Computed values

r2SCAN with HSE06 band edges gives N on O's site in β-MgMoO4 [C2/m] (site 4i at 0.14 0 0.04, in the growth that favours it most) a formation energy with Fermi level in mid gap of 3.30 eV.
r2SCAN+rVV10 with HSE06 band edges gives V on Mg's site in wurtzite MgSe [P63mc] (in the growth that favours it most) a formation energy with Fermi level in mid gap of 1.18 eV.
r2SCAN with HSE06 band edges predicts that the point defect Zr_Zn in ZnZrNb2O8 [P2] (in the growth regime where the defect forms most readily) (remark: further charges may be stable) has a formation energy with Fermi level in mid gap of -2.66 eV.
r2SCAN with HSE06 band edges predicts that the point defect C_As in Zn2Si2AsP3 [C2] (in the growth regime where the defect forms most readily) has a formation energy with Fermi level in mid gap of 1.68 eV.